Simulation summary

| crystal | case | method | remark | triplet–quintet electronic energy gap, E(triplet) − E(quintet) [eV] |
|---|---|---|---|---|
| gaseous MoH(CO)⁻ | quintet, anion of: carbonylhydridomolybdenum | B2GP-PLYP-D3(BJ)//ωB97X-D3(BJ) | a ground state's spin is unsure; spin-contaminated | 0.04 |
| gaseous OsI⁻ | quintet, anion of: osmium monoiodide | PBE0-D3(BJ)//ωB97X-D3(BJ) | the triplet is spin-contaminated, so the true gap may differ much | 0.60 |
| gaseous MoF(OH) | name: fluoro(hydroxo)molybdenum | ωB97M-V//ωB97X-D3(BJ) | - | 0.53 |
| gaseous RuF(NH2) | name: amidofluororuthenium | ωB97M-V//ωB97X-D3(BJ) | - | 0.33 |
| gaseous RuMe⁺ | quintet, cation of: methylruthenium | ωB97M-V//ωB97X-D3(BJ) | a ground state's spin is unsure | -0.01 |
| gaseous NbH2⁻ | quintet, anion of: niobium dihydride | ωB97M-V//ωB97X-D3(BJ) | the triplet is spin-contaminated, so the true gap may differ much | 0.35 |
| gaseous ReF2⁺ | quintet, cation of: rhenium difluoride | ωB97M-V//ωB97X-D3(BJ) | - | 0.50 |